First-principles data

With r2SCAN, we obtain for Bi3 O5 [P1̄] a nearest neighbours (Bi–O) of 2.05 Å.

Calculations on Sb3O2F5 [P2/c] with r2SCAN+rVV10 and r2SCAN yield a strongest infrared line of 492 cm-1, a strongest infrared line's intensity of 499 km/mol, a total infrared intensity of 5091 km/mol and a highest polar longitudinal frequency of 704 cm-1.

With r2SCAN, we obtain for As1 Ca1 Pt1 [I4₁md] a rms displacement along one axis at 298 K (Ca) of 0.103 Å, a rms displacement along one axis at 298 K (Pt) of 0.093 Å and a rms displacement along one axis at 298 K (As) of 0.098 Å.

With r2SCAN + SOC, we obtain for mobile electrons in In2 S3 Te1 Zn1 [P1] a highest power factor over relaxation time (300 K) of 1.7 ×10¹⁰ W/(m K² s), a highest power factor over relaxation time (600 K) of 5.7 ×10¹⁰ W/(m K² s) and a highest power factor over relaxation time (900 K) of 13 ×10¹⁰ W/(m K² s).